Calculated properties

Si(100)-2×1 surface with one NH2 and one H per dimer and all NH2 groups aligned on one side of the row, reaction N-H* + Sn(NMe2)4 → N-Sn(NMe2)3* + HNMe2 (first ligand exchange), 1.18 nm² supercell / r²SCAN+rVV10 / zero-point energy correction to the activation barrier from the adsorbed state -0.09 eV / ΔZPE (separated reactants → transition state) -0.08 eV / ΔZPE of adsorption prior to reaction 0.01 eV / ΔZPE (separated reactants → separated products) 0.00 eV
hydrogen-terminated germanium (111) with one Ge-H bond per top-layer atom, etch step (*Ge)2Ge(OH)2 + HF(g) → (*Ge)GeF(OH)2 + *GeH (HF breaking the Ge-Ge back bond; once the site has reacted with 1 H2O), 1.25 nm² surface cell / r²SCAN+rVV10 / ZPE correction to the activation energy from the adsorbed state -0.18 eV / ΔZPE (separated reactants → TS) -0.08 eV / zero-point vibrational energy (ZPVE) correction to the pre-reaction adsorption energy 0.1 eV / zero-point energy difference, product minus isolated reactants -0.01 eV
otherwise clean InP(001)-2×4 with mixed dimers, reaction C(CH3)3* → H* + CH2C(CH3)2(g) (β-hydride elimination; the group's β H atom goes to a surface P atom that is bonded to its site) at the two atoms of one dimer (In-C(CH3)3 and bare P), 2.77 nm² cell / r²SCAN+rVV10 / zero-point energy correction to the activation energy -0.17 eV / ZPE correction to the reaction energy, with separated products as the final state -0.12 eV
HfO2(-111) (monoclinic, chlorinated surface, 9.2 Cl/nm²), ligand transfer Cl* + Zn(CH3)2 → CH3* + ZnCl(CH3), which hands CH3 to a top Hf atom (originally bonded to 4 O and 3 Cl), 1.31 nm² surface cell / r²SCAN+rVV10 (remark: includes the strain of a crowded layer) / zero-point correction to the activation barrier from the adsorbed state 0.01 eV / ΔZPE of the transition state relative to the separated reactants 0.05 eV / ΔZPE_ads (before reaction) 0.04 eV
α-cristobalite SiO2(101) with 4.9 single silanols per nm², reaction Mg-O-H* + SiMe3(NMe2) → Mg-O-SiMe3* + HNMe2 (next cycle's ligand exchange; following O-H* + MgCp2 → O-Mg(C5H5)* + CpH and then O-Mg(C5H5)* + H2O → O-Mg(OH)* + CpH; the grafted Mg is bonded to two O and one OH of the surface), 1.63 nm² cell / r²SCAN+rVV10 (remark: the reference surface relaxed to a lower form; the saddle covers only part of the step; the starting fragment isn't quite the equation's) / zero-point energy correction to the activation barrier from the adsorbed state 0.06 eV / ΔZPE (separated reactants → transition state) 0.05 eV
a-Si3N4 surface at coverages of 4.3 nm⁻² for NH2 and 4.3 nm⁻² for NH, etch step (*N)2(*NH)Si(OH) + H2O(g) → (*N)(*NH)Si(OH)2 + *NH (H2O breaking the Si-N back bond (to *N), with a neighbouring group of the surface as the proton's relay), Si site, starting coordination 1 O (1.64 Å) + 3 N (1.71, 1.79, 1.86 Å), rupture of the 1.86 Å bond, lateral cell area 1.16 nm² / r²SCAN+rVV10 (remark: one patch of a glass that a learned potential made; one site of one small amorphous model; the surface is metastable, as it has a lower form) / ZPE correction to the activation energy from the adsorbed state -0.03 eV / ΔZPE (separated reactants → TS) 0.06 eV / zero-point vibrational energy (ZPVE) correction to the pre-reaction adsorption energy 0.09 eV
hydroxylated α-phase Al2O3(0001) at 15.3 bridging OH per nm², reaction O-H* + AlH3(NMe3) → O-AlH2(NMe3)* + H2 (first ligand exchange), 1.37 nm² supercell / r²SCAN+rVV10 / zero-point energy correction to the activation barrier from the adsorbed state -0.09 eV / ΔZPE (separated reactants → transition state) -0.04 eV / ΔZPE of adsorption prior to reaction 0.04 eV / ΔZPE (separated reactants → separated products) -0.17 eV
clean anatase-TiO2(101), reaction Si2Cl6 → SiCl3* + SiCl3* (dissociative adsorption; SiCl3 = trichlorosilyl), 1.16 nm² supercell / r²SCAN+rVV10 / zero-point energy correction to the activation barrier from the adsorbed state -0.01 eV / ΔZPE (separated reactants → transition state) -0.01 eV / ΔZPE of adsorption prior to reaction 0.00 eV / zero-point correction to the overall reaction energy from separated reactants to product 0.02 eV